First-principles data

SCAN run on ReFe2Al (F-43m), on the lattice of MnFe2Al (remark: doubtful) finished: net magnetic moment = 0.94 μB/atom
DFT-HSE06 run on BaNdMn2O6 (P4/mmm) finished: net magnetic moment = 1.00 μB/atom
BEEF-vdW run on monoclinic Cr3WTi2C6 (C2/m), -3% uniaxial strain along [010] finished: net magnetic moment = 0.37 μB/atom
SCAN run on NbCo2Al (Fm-3m), on the lattice of NbIr2Al finished: net magnetic moment = 0.55 μB/atom; vs measured: unstrained NbCo2Al (L2_1, Fm-3m): saturation moment per atom 0.338 μB
MS-PBEl run on Zr3VCN3 (P4/mmm) (remark: not the ground state) finished: net magnetic moment = 0.24 μB/atom
r2SCAN+rVV10 run on monoclinic Fe2S3N (C2/m), C2/m order with 0% unlike pairs finished: net magnetic moment = 0.17 μB/atom
DFT-HSE06 run on monoclinic V2OF5 (C2) finished: net magnetic moment = 0.38 μB/atom
PBEsol+SOC run on trigonal Co6PtGe4 (P3m1) finished: net magnetic moment = 0.32 μB/atom
DFT (LDA) run on tetragonal Sc3CoPt2 (P4/mmm), -1.5% biaxial strain in the (001) plane (remark: doubtful) finished: net magnetic moment = 0.02 μB/atom
MS-PBEl run on tetragonal Mn4Co2GaSi (P-4m2) (remark: doubtful) finished: net magnetic moment = 0.62 μB/atom
DFT-r2SCAN run on monoclinic Fe3CoPd2 (C2/m) finished: net magnetic moment = 1.95 μB/atom
DFT-r2SCAN run on rhombohedral NiIn2AlO6 (R3) finished: net magnetic moment = 0.10 μB/atom
HSE03 run on LaAlRu2O6 (R3), on the lattice of LaScRu2O6 finished: net magnetic moment = 0.20 μB/atom
DFT (LDA) run on Mn3B4 (Immm), -2.4% biaxial strain in the (100) plane finished: net magnetic moment = 0.50 μB/atom
DFT-r2SCAN run on cubic ZrCoPtAl (F-43m), on the lattice of TiCoPtAl finished: net magnetic moment = 0.50 μB/atom
DFT-HSE06 run on orthorhombic Co2InAg3Cu4 (Amm2) finished: net magnetic moment = 0.37 μB/atom